DFT results

- MnHgSeTe (Cm): DFT-HSE06 mh* (harmonic average over directions) 0.290 m₀, largest local spin magnetic moment μ_spin 4.588 μB